{"formula": "LaCoGe3", "sg": "I4mm, #107", "case": "(001)-plane biaxial strain: -2%", "xc": "DFT-r2SCAN", "out-of-plane strain normal to (001) [%]": 1.374}
{"formula": "Mg2MoInO6", "sg": "R3, #146", "xc": "SCAN", "net spin moment [μB/atom]": 0.1}
{"formula": "RbKHgSb", "sg": "P-3m1, #164", "xc": "DFT (LDA)", "density of states N(E) averaged over approximately EF ± 0.2 eV [states/eV per atom]": 0.558}
{"formula": "Zr3V2Se10", "sg": "C2/m, #12", "xc": "rev-vdW-DF2", "E_form [eV/atom]": -1.1}